First-principles data

compound, symmetry, theory, colour CIELAB (L*), colour CIELAB (a*), colour CIELAB (b*), colour CIELAB (C*)
cubic HfCo₄Pd, "F4̄3m, cubic", DFT (r2SCAN), 80, 0.00, 3, 3